According to DFT (r2SCAN), La6ON5 (space group #12) has a distance between the nearest lanthanum and nitrogen atoms of 2.59 Å and a distance between the nearest lanthanum and oxygen atoms of 2.66 Å.

According to DFT (r2SCAN), Ni4BaSi4 (space group #87) (remark: metallic, and in good metals electrons carry most of the heat) has a bulk-to-shear modulus ratio of 3.09, a speed of longitudinal sound waves of 5.33 km/s, a shear wave velocity of 2.53 km/s, an average speed of sound of 2.85 km/s, a Debye characteristic temperature of 343 K and a theoretical minimum κ_L of 0.94 W/m-K.